GGA-PBE predicts that C15 HfV$_2$ (space group Fd$\bar{3}$m) has a formation energy of 0.04 eV atom⁻¹.
r²SCAN predicts that YPt$_4$Al$_4$ (space group P6$_3$/mmc) has a formation energy of -1.15 eV atom⁻¹.
r2SCAN+rVV10 predicts that SnBrF (space group Cmce) has a formation energy of -1.65 eV atom⁻¹.
r2SCANh gives Zn$_2$SiS$_4$ (space group Pmn2$_1$) a formation energy of -0.91 eV atom⁻¹.